{"compound": "cubic diamond (carbon)", "system": "substitutional Li impurity, defect charge +1, 2S = 2, Li in a relaxed off-centre position, n_def = 1×10²⁰ cm⁻³, BTE-RTA at 300 K, phonon-carrier scattering not included", "method": "r2SCAN + T-matrix and Boltzmann transport", "remark": "this method missed its lab check on dopants that give free carriers; leaves out scattering by the defect's spin or reorientation; rough, as an atom is too loosely held to be harmonic", "upper cutoff frequency for 50% of the cumulative phonon thermal conductivity [THz]": 5.9, "phonon MFP at 50% thermal conductivity accumulation [nm]": 1100}
{"compound": "CH3O* → CH3* + O* on the Si-terminated NbSi2(10-12) surface", "method": "r2SCAN+rVV10//rev-vdW-DF2", "remark": "not checked against measurements; the surface itself rearranges", "surface reaction energy ΔE, each adsorbate in its own cell [eV]": -1.35}